First-principles data

1. EuZn2P2 (P-3m1), (11-20) surface, 4.0 Å film: PBEsol E$_{vac}$ − E$_{CBM}$ 3.10 eV
2. (010)-oriented Mg$_5$ZnO$_6$ surface (Cmmm, no. 65), 6.3 Å thick film: HSE06 calculated E$_{gap}$ 3.78 eV